At the r²SCAN with HSE06 band edges level, a Te-on-S antisite in Cu2In2TeS3 (C2, #5) (4c site (0.25, 0.73, 0.73), most favorable growth conditions for this defect) shows a formation energy with the Fermi level at midgap of 0.13 eV.
According to r²SCAN with HSE06 band edges, a Ba vacancy in fresnoite (Ba2TiSi2O8) (under the most favorable growth conditions for the defect) (remark: further charges may be stable) has a formation energy with the Fermi level at midgap of 1.78 eV.
According to r²SCAN+rVV10 with HSE06 band edges, a H vacancy in C12H10Cl2CsN2O4 (P-1, #2) (2i, frac. coords. 0.12 0.62 0.37, atomic μ fixed by the host's decomposition phases) has a formation energy with the Fermi level at midgap of 1.55 eV.
According to r²SCAN with HSE06 band edges, a Li interstitial in Li6NBr3 (Ibca, #73) (under the most favorable growth conditions for the defect) has a formation energy with the Fermi level at midgap of -0.43 eV.
According to r²SCAN+rVV10 with HSE06 band edges, a Zn vacancy in SrZn2Sb2 (P-3m1, #164) (under the most favorable growth conditions for the defect) has a formation energy with the Fermi level at midgap of 0.60 eV.
According to r²SCAN+rVV10 with HSE06 band edges, Zn vacancy in Hg2ZnTe3 (Cc) (in the growth that favours it most) has a formation energy with the Fermi level at midgap of 0.73 eV.
At the r²SCAN+rVV10 with HSE06 band edges level, a Li-on-Zn substitution in Zn4TeSe3 (P-43m, #215) (under the most favorable growth conditions for the defect) (remark: further charges may be stable) shows a formation energy with the Fermi level at midgap of 0.19 eV.
According to r²SCAN with HSE06 band edges, O on N's site in LiSi2N3 (Cmc21) (site 4a at 0 0.23 0.57, in the growth that favours it most) has a formation energy with the Fermi level at midgap of 0.68 eV.
At the r²SCAN with HSE06 band edges level, interstitial H in Cu4SiP8 (I41/a, #88) (under the most favorable growth conditions for the defect) shows a formation energy with the Fermi level at midgap of 1.69 eV.
At the r²SCAN with HSE06 band edges level, an O-on-Te substitution in skutterudite Co2Ge3Te3 (at (0.05, 0.6, 0.6), Wyckoff 18f, defect E_form minimized over allowed chemical potentials) (remark: further charges may be stable) shows a formation energy with the Fermi level at midgap of 2.49 eV.
At the r²SCAN with HSE06 band edges level, a Br-on-Se substitution in AgScSe2 (P-3m1, #164) (under the most favorable growth conditions for the defect) shows a formation energy with the Fermi level at midgap of 0.87 eV.
At the r²SCAN+rVV10 with HSE06 band edges level, a substitutional As dopant in t-Se (under the most favorable growth conditions for the defect) shows a formation energy with the Fermi level at midgap of 0.61 eV.
According to r²SCAN+rVV10 with HSE06 band edges, Al vacancy in GaAlSb2 (I-42d) (in the growth that favours it most) (remark: further charges may be stable) has a formation energy with the Fermi level at midgap of 1.70 eV.
At the r²SCAN with HSE06 band edges level, a F-on-O substitution in orthorhombic CaBi2Ta2O9 (at (0, 0.33, 0.43) on Wyckoff site 4a, growth optimized to form this defect) (remark: further charges may be stable) shows a formation energy with the Fermi level at midgap of -0.22 eV.
At the r²SCAN with HSE06 band edges level, interstitial H in MgAl2O4 spinel (under the most favorable growth conditions for the defect) shows a formation energy with the Fermi level at midgap of 2.24 eV.
At the r²SCAN with HSE06 band edges level, a Sr interstitial in Sr2GeO4 (P21/c, #14) (under the most favorable growth conditions for the defect) (remark: further charges may be stable) shows a formation energy with the Fermi level at midgap of 2.51 eV.
At the r²SCAN with HSE06 band edges level, N on O's site in Ba2MgGe2O7 (P-421m) (site 2c at 0 0.5 0.84, in the growth that favours it most) shows a formation energy with the Fermi level at midgap of 2.59 eV.
According to r²SCAN with HSE06 band edges, a N-on-O substitution in NaVO2F2 (P21, #4) (at (0.41, 0.51, 0.86) on Wyckoff site 2a, growth optimized to form this defect) (remark: further charges may be stable) has a formation energy with the Fermi level at midgap of 3.04 eV.
According to r²SCAN+rVV10 with HSE06 band edges, interstitial H in AgMg2GaTe4 (I-42m, #121) (under the most favorable growth conditions for the defect) has a formation energy with the Fermi level at midgap of 1.86 eV.
At the r²SCAN with HSE06 band edges level, a K interstitial in KGeH3 (P21/m, #11) (equilibrated with the crystal's decomposition phases) shows a formation energy with the Fermi level at midgap of 0.96 eV.
At the r²SCAN+rVV10 with HSE06 band edges level, a Cl-on-Se substitution in Ga2SbSe4 (P4/nnc, #126) (under the most favorable growth conditions for the defect) shows a formation energy with the Fermi level at midgap of 0.89 eV.
At the r²SCAN with HSE06 band edges level, interstitial Cu in CsMgH3 (R-3m, #166) (equilibrated with the crystal's decomposition phases) shows a formation energy with the Fermi level at midgap of 1.07 eV.
At the r²SCAN with HSE06 band edges level, a C vacancy in 4H-SiC (P63mc, #186) (at (0, 0, 0.19) on Wyckoff site 2a, growth optimized to form this defect) shows a formation energy with the Fermi level at midgap of 3.88 eV.
At the r²SCAN with HSE06 band edges level, a N-on-O substitution in cristobalite-type BPO4 (under the most favorable growth conditions for the defect) shows a formation energy with the Fermi level at midgap of 1.75 eV.